DFT results

Q: What does DFT (r2SCAN) give for In5As3S2O (Pmm2)?
A: The ΔHf is -0.62 eV atom⁻¹.

Q: What does WC give for cubic Cd₃HgS₄ (P4̄3m)?
A: The ΔHf is -0.52 eV atom⁻¹.